Q: What does r²SCAN with HSE06 band edges give for Si(110) with a ScGa overlayer (remark: this method failed its lab check)?
A: The n-type SBH is 0.37 eV and the p-type SBH is 0.75 eV.

Task: estimate the r²SCAN+rVV10 with HSE06 band edges result for NiAl(110) on BeO(11−20) (wurtzite structure).
Answer: n-type SBH 5.09 eV